Computed values

When a (100)-oriented Pt2CuAl surface (I4/mmm) (6.0 Å film) is calculated with DFT-HSE06, the D(E) averaged from about 0.2 eV below to about 0.2 eV above EF is 0.241 states/eV per atom. We ran DFT-HSE06 on a (101)-oriented Mg2TiAu3 surface (P4/mmm) (6.0 Å film) (remark: doubtful) and found that its D(E) averaged from about 0.2 eV below to about 0.2 eV above EF is 0.378 states/eV per atom and its spin polarization around the Fermi energy is -0.25 %. When La3PdGe3 (Imm2) is calculated with DFT-r2SCAN, the D(E) averaged from about 0.2 eV below to about 0.2 eV above EF is 0.733 states/eV per atom. We ran DFT-PBEsol on a (010)-oriented Hf4O surface (Fdd2) (13.9 Å film) and found that its D(E) averaged from about 0.2 eV below to about 0.2 eV above EF is 0.833 states/eV per atom. We ran DFT-PBEsol on a (11-20)-oriented ZrAgAl surface (P63/mmc) (4.5 Å film) and found that its D(E) averaged from about 0.2 eV below to about 0.2 eV above EF is 1.035 states/eV per atom. We ran r2SCAN+rVV10 on a (11-20)-oriented BaIrNiZn surface (R3m) (6.4 Å film) (remark: doubtful: the cells may differ in a second way, such as a distortion that only some of them made, so their differences needn't come from the stated change) and found that its D(E) averaged from about 0.2 eV below to about 0.2 eV above EF is 0.644 states/eV per atom. We ran r2SCAN+SOC on a (001)-oriented Nb3WMo2 surface (Imma) (6.8 Å film) and found that its D(E) averaged from about 0.2 eV below to about 0.2 eV above EF is 1.016 states/eV per atom. When Y2Ni2Te (P-6m2) is calculated with DFT-r2SCAN, the D(E) averaged from about 0.2 eV below to about 0.2 eV above EF is 1.085 states/eV per atom. We ran DFT-PBEsol on a (110) film of PtAl (about 9 Å thick) and found that its D(E) averaged from about 0.2 eV below to about 0.2 eV above EF is 0.391 states/eV per atom. We ran TM on a (001)-oriented Au5Zn2Al2 surface (C2/m) (10.4 Å film) and found that its D(E) averaged from about 0.2 eV below to about 0.2 eV above EF is 0.258 states/eV per atom. When the (010) surface of HfNiGe (Pnma) (3.8 Å film) is calculated with DFT-PBEsol, the D(E) averaged from about 0.2 eV below to about 0.2 eV above EF is 0.634 states/eV per atom. When CaCu2P2 (P4/nmm) is calculated with DFT-PBEsol, the D(E) averaged from about 0.2 eV below to about 0.2 eV above EF is 0.291 states/eV per atom. When a (110)-oriented Pt3Cu surface (P4/mmm) (5.8 Å film) is calculated with DFT-r2SCAN, the D(E) averaged from about 0.2 eV below to about 0.2 eV above EF is 1.208 states/eV per atom. When a (11-20)-oriented Sc2Au4ZnGa surface (R-3m) (6.9 Å film) is calculated with HISS (remark: doubtful), the D(E) averaged from about 0.2 eV below to about 0.2 eV above EF is 0.355 states/eV per atom. We ran DFT-HSE06 on a (001) thin film of Au2SnBi (about 8 Å thick ({10-10} on the underlying hexagonal axes), with Sb for the outermost Bi) and found that its D(E) averaged from about 0.2 eV below to about 0.2 eV above EF is 0.331 states/eV per atom. When a (100)-oriented YMn2B2 surface (I4/mmm) (6.9 Å film) is calculated with DFT-HSE06, the D(E) averaged from about 0.2 eV below to about 0.2 eV above EF is 0.258 states/eV per atom, the spin polarization around the Fermi energy is -0.47 % and the maximum local spin moment is 3.670 μ_B. When AuAg (Pmma) is calculated with PBEsol+D3(BJ), the D(E) averaged from about 0.2 eV below to about 0.2 eV above EF is 0.281 states/eV per atom and the Fermi-surface average of vF is 11.73 10⁵ m/s. We ran DFT-r2SCAN on a (100)-oriented MgIrZn2 surface (I4/mmm) (7.6 Å film) (remark: doubtful) and found that its D(E) averaged from about 0.2 eV below to about 0.2 eV above EF is 0.488 states/eV per atom. We ran r2SCAN+SOC on a (001)-oriented TiTaB3 surface (Cmcm) (10.7 Å film) and found that its D(E) averaged from about 0.2 eV below to about 0.2 eV above EF is 0.287 states/eV per atom. When a (110) thin film of WIr2Ga (about 10 Å thick, with Sn for the outermost Ga) is calculated with DFT (LDA), the D(E) averaged from about 0.2 eV below to about 0.2 eV above EF is 0.601 states/eV per atom. When the (10-10) surface of Ba2Rh (P-3m1) (15.4 Å film) is calculated with DFT-r2SCAN, the D(E) averaged from about 0.2 eV below to about 0.2 eV above EF is 0.707 states/eV per atom. We ran DFT (LDA) on a (110)-oriented Ni8In surface (I4/mmm) (10.7 Å film) and found that its D(E) averaged from about 0.2 eV below to about 0.2 eV above EF is 1.781 states/eV per atom, its spin polarization around the Fermi energy is -67.34 % and its maximum local spin moment is 0.524 μ_B. When a (111)-oriented Ca8Rh surface (Fm-3m) (19.1 Å film) is calculated with DFT-HSE06 (remark: doubtful), the D(E) averaged from about 0.2 eV below to about 0.2 eV above EF is 0.698 states/eV per atom. When a (010)-oriented Ag2SnSe3 surface (Imm2) (18.9 Å film) is calculated with DFT-PBEsol, the D(E) averaged from about 0.2 eV below to about 0.2 eV above EF is 0.095 states/eV per atom.